TbInSnCl6 (P312) | r2SCAN+rVV10 shifted to the HSE06 gap | long-wavelength refractive index: 1.95 | high-frequency dielectric constant: 3.80 | n at 589 nm: 2.02 | long-wavelength birefringence: 0.052 | birefringence at 589 nm: 0.058 | reciprocal dispersive power: 17
Tb₃YS₆ (R-3, no. 148) | r2SCAN+rVV10 shifted to the HSE06 gap | long-wavelength refractive index: 2.34 | high-frequency dielectric constant: 5.45 | n at 589 nm: 2.45 | long-wavelength birefringence: 0.033 | birefringence at 589 nm: 0.035 | reciprocal dispersive power: 15
C₁₄H₁₆N₂S₂ (P2₁/c, no. 14) | r2SCAN+rVV10 shifted to the HSE06 gap | long-wavelength refractive index: 1.84 | high-frequency dielectric constant: 3.39 | n at 589 nm: 1.89 | long-wavelength birefringence: 0.446 | birefringence at 589 nm: 0.520 | reciprocal dispersive power: 21
Cs₂LuF₅ (C2/m, no. 12) | r2SCAN shifted to the HSE06 gap | long-wavelength refractive index: 1.49 | high-frequency dielectric constant: 2.21 | n at 589 nm: 1.50 | long-wavelength birefringence: 0.011 | birefringence at 589 nm: 0.011 | reciprocal dispersive power: 98
Ba₃As₂ (P-3m1, no. 164) | r2SCAN+rVV10 shifted to the HSE06 gap | long-wavelength refractive index: 2.89 | high-frequency dielectric constant: 8.34 | n at 589 nm: 3.18 | long-wavelength birefringence: 0.126 | birefringence at 589 nm: 0.294 | threshold energy for direct absorption of 1 per micrometer: 1.09 eV
Rb2Ni2CoS4 (Fmmm) | r2SCAN shifted to the HSE06 gap | long-wavelength refractive index: 2.37 | high-frequency dielectric constant: 5.63 | n at 589 nm: 2.61 | long-wavelength birefringence: 0.233 | birefringence at 589 nm: 0.335 | threshold energy for direct absorption of 1 per micrometer: 2.43 eV
Na₄In₃AsS₈ (R-3m, no. 166) | r2SCAN shifted to the HSE06 gap | long-wavelength refractive index: 2.57 | high-frequency dielectric constant: 6.62 | n at 589 nm: 2.80 | long-wavelength birefringence: 0.176 | birefringence at 589 nm: 0.264 | threshold energy for direct absorption of 1 per micrometer: 2.76 eV
Cs₃Rb₃MgCl₈ (R-3m, no. 166) | r2SCAN+rVV10 shifted to the HSE06 gap | long-wavelength refractive index: 1.54 | high-frequency dielectric constant: 2.38 | n at 589 nm: 1.56 | long-wavelength birefringence: 0.006 | birefringence at 589 nm: 0.007 | reciprocal dispersive power: 50
BaSbO₃ (C2/m, no. 12) | r2SCAN shifted to the HSE06 gap | long-wavelength refractive index: 2.35 | high-frequency dielectric constant: 5.53 | n at 589 nm: 2.63 | long-wavelength birefringence: 0.017 | birefringence at 589 nm: 0.028 | threshold energy for direct absorption of 1 per micrometer: 2.71 eV
C6H14N8O2 (C2/c) | r2SCAN+rVV10 shifted to the HSE06 gap | long-wavelength refractive index: 1.63 | high-frequency dielectric constant: 2.64 | n at 589 nm: 1.64 | long-wavelength birefringence: 0.218 | birefringence at 589 nm: 0.229 | reciprocal dispersive power: 52
Tl₉GdTe₆ (I4/m, no. 87) | r2SCAN+rVV10 shifted to the HSE06 gap | long-wavelength refractive index: 3.94 | high-frequency dielectric constant: 15.5 | n at 589 nm: 5.23 | long-wavelength birefringence: 0.057 | birefringence at 589 nm: 0.279 | threshold energy for direct absorption of 1 per micrometer: 1.41 eV
BiIn₂GaS₆ (P2₁/m, no. 11) | r2SCAN shifted to the HSE06 gap + SOC | long-wavelength refractive index: 2.73 | high-frequency dielectric constant: 7.48 | n at 589 nm: 3.03 | long-wavelength birefringence: 0.099 | birefringence at 589 nm: 0.148 | threshold energy for direct absorption of 1 per micrometer: 2.48 eV
C16H10F4O2S2 (C2/c) | r2SCAN+rVV10 shifted to the HSE06 gap | long-wavelength refractive index: 1.86 | high-frequency dielectric constant: 3.45 | n at 589 nm: 1.95 | long-wavelength birefringence: 0.507 | birefringence at 589 nm: 0.639 | reciprocal dispersive power: 11
CsMg₂Hg₂As₃ (P-4m2, no. 115) | r2SCAN+rVV10 shifted to the HSE06 gap | long-wavelength refractive index: 3.32 | high-frequency dielectric constant: 11.0 | n at 589 nm: 3.55 | long-wavelength birefringence: 0.097 | birefringence at 589 nm: 0.224 | threshold energy for direct absorption of 1 per micrometer: 0.93 eV
EuMnOS (P6₃mc, no. 186) | r2SCAN shifted to the HSE06 gap | long-wavelength refractive index: 2.59 | high-frequency dielectric constant: 6.72 | n at 589 nm: 2.65 | long-wavelength birefringence: 0.080 | birefringence at 589 nm: 0.446 | threshold energy for direct absorption of 1 per micrometer: 1.75 eV
Ag₃CrO₄F (P-43m, no. 215) | r2SCAN shifted to the HSE06 gap | long-wavelength refractive index: 2.33 | high-frequency dielectric constant: 5.42 | n at 589 nm: 2.56 | threshold energy for direct absorption of 1 per micrometer: 2.97 eV | theoretical absorption onset relative to the band gap: 0.50 eV | threshold energy for direct absorption of 10 per micrometer: 3.01 eV